Computed values

| crystal | symmetry | system | functional | remark | result |
|---|---|---|---|---|---|
| MgAl2Se4 | R-3m | - | LDA | - | atomic volume 23.4 Å³ per atom |
| Ag2CdSnSe4 | Ama2 | - | HSE06 | doubtful: it includes the strain energy of another functional's geometry | total-energy difference E − E(ordered I-42m) 110.3 meV per atom |
| La2Mo4O15 | P21/c | -0.5% biaxial strain in the (001) plane | HSE06 | - | calculated Eg^dir 4.689 eV |
| KAsNb2O6 | Amm2 | pressurized to 6 GPa | r2SCAN | - | mean density of states in a window of roughly ±0.2 eV centred on EF 0.397 states/eV per atom |